DFT results

Crystal & Space group & Method & Modulus of rigidity (G) [GPa] & Young's modulus (Y) [GPa] \\
\hline
ordered Mg$_{0.5}$Cd$_{0.5}$Sb & P2$_1$2$_1$2$_1$, orthorhombic & r2SCAN & 21 & 54 \\